orthorhombic AlAgO₂, (100) surface, 8.0 Å film; DFT-HSE06; theoretical Eg (direct) 2.704 eV